Computed values

[r2SCAN+SOC] FeNiGe [P63/mmc, no. 194]: m_orb(Fe) for M ∥ c = 0.052 μ_B, iron orbital moment m_orb for S ∥ a = 0.046 μ_B
[r2SCAN meta-GGA] CaAuAl [Pnma, no. 62]: electric field gradient (EFG) V_zz at gold nuclei = 23.6 ×10²¹ V/m², η of the EFG at Au = 0.27
[r2SCAN meta-GGA] Sr2YNbO6 [P21/c]: electron polaron effective mass = 1.9 mₑ
[r2SCAN+SOC] La3BiO3 [C2/m, no. 12], conduction electrons (remark: The undoped crystal's own electrons and holes change the coefficient by 10 μV/K or more up to 10¹⁸ per cm³ at 600 K and up to 10²⁰ at 900 K, and the second set's often at heavier doping and lower temperature too. Those values, of which some even have their sign reversed, hang on the gap, and on giving electrons and holes the same relaxation time. r2SCAN usually makes a gap too narrow): Seebeck coefficient S at T = 900 K and doping concentration 1e+19 cm⁻³ = 86 μV K⁻¹
[r2SCAN meta-GGA] Mg2In9Bi [P4/mmm, no. 123]: energy above the convex hull = 78 meV/atom
[r2SCAN meta-GGA] YScO2(O2) [Cm, no. 8]: electron polaron effective mass = 6.1 mₑ
[r2SCAN with HSE06 band edges] TlTaS3 [Pnma, no. 62], Gd incorporated on the Tl sublattice (remark: further charges may be stable; 4f levels left out): (+1/+2) thermodynamic transition level above the valence band edge = 1.07 eV, (0/+1) thermodynamic transition level above the valence band edge = 1.09 eV
[r2SCAN+SOC] K2PtAs2 [Cmcm, no. 63] (remark: The undoped crystal's own electrons and holes change the coefficient by 10 μV/K or more up to 10¹⁸ per cm³ at 300 K, up to 10²⁰ at 600 K and up to 10²⁰ at 900 K, and the second set's often at heavier doping and lower temperature too. Those values, of which some even have their sign reversed, hang on the gap, and on giving electrons and holes the same relaxation time. r2SCAN usually makes a gap too narrow): intrinsic σ/τ along the a axis at 300 K = 0.025 ×10¹⁸ per Ω m s, intrinsic σ/τ along the a axis at 600 K = 1.5 ×10¹⁸ per Ω m s, ratio of b-axis electrical conductivity to relaxation time at 300 K without doping = 0.0015 ×10¹⁸ per Ω m s
[r2SCAN+rVV10] Cu(NO3)2 (copper(II) nitrate) [P-1, no. 2]: 1D u_rms(Cu) at 298 K = 0.108 angstrom, 1D u_rms(N) at 298 K = 0.102 angstrom, 1D u_rms(O) at 298 K = 0.120 angstrom
[r2SCAN+rVV10 with HSE06 band edges] Bi2Te3 on SnS (remark: unreliable, as it has next to no gap): CBO (Bi2Te3 − SnS) = -2.036 eV
[HSE06 hybrid DFT] PbNdInCl6 [P-31c, no. 163] (remark: 4f levels left out): calculated electronic band gap E_g with SOC included = 3.61 eV, calculated smallest same-k valence-to-conduction gap with SOC = 3.61 eV
[HSE06 hybrid DFT] ZnAlF6 [R-3, no. 148]: calculated E_g = 0.6 eV
[r2SCAN meta-GGA] Pd2PtB [Pmmn]: electric field gradient (EFG) V_zz at platinum nuclei = -4.74 ×10²¹ V/m², η of the EFG at Pt = 0.31
[r2SCAN meta-GGA] Mg5Pd2Au [Pbam, no. 55], 197Au Mössbauer parameters: Mössbauer quadrupole splitting of gold = -0.23 mm/s, electric field gradient (EFG) V_zz at gold nuclei = -2.17 ×10²¹ V/m², η of the EFG at Au = 0.32
[HSE06+SOC] Bi2Te3-type indium(III) telluride, hole transport: Seebeck coefficient S at T = 900 K and doping concentration 1e+18 cm⁻³ = 8 μV K⁻¹, Seebeck coefficient S at T = 900 K and doping concentration 1e+19 cm⁻³ = 8 μV K⁻¹, Seebeck coefficient S at T = 900 K and doping concentration 1e+20 cm⁻³ = 9 μV K⁻¹
[r2SCAN+rVV10] KAuI2Br2 [P21/c, no. 14], 197Au Mössbauer parameters: Mössbauer quadrupole splitting of gold = 0.88 mm/s, electric field gradient (EFG) V_zz at gold nuclei = 8.13 ×10²¹ V/m², η of the EFG at Au = 0.39